crystal & symmetry & case & method & remark & result \\
\hline
Mo₃VSe₆Te₂ & Cm & aluminum replacing molybdenum (Al_Mo) (next to 6 Se), substituted fraction x = 1/6 & rVV10 & doubtful: it relaxed to a cell whose proportions differ from the given one's by over 8% & N(E) within ~0.4 eV of E_F 0.566 states/eV per atom; spin polarization ratio near the Fermi energy 7.03 %; total spin moment m_s of the cell 1.727 μ_B; maximum local spin moment 0.615 μ_B \\
V₂W₂CN₃ & Fmm2 & - & vdW-DF & - & N(E) within ~0.4 eV of E_F 0.309 states/eV per atom \\
TaNb₄Ti₂C₇ & R3̄m & nitrogen replacing carbon (N_C) (next to 6 Ti), 14.3% N doping & DFT-PBEsol & - & N(E) within ~0.4 eV of E_F 0.347 states/eV per atom \\
Pd6NiCu & P4/mmm & Ir substituting for Ni, 1 in 4 & DFT-r2SCAN & - & N(E) within ~0.4 eV of E_F 1.079 states/eV per atom; spin polarization ratio near the Fermi energy -34.04 %; total spin moment m_s of the cell 10.75 μ_B; maximum local spin moment 1.140 μ_B \\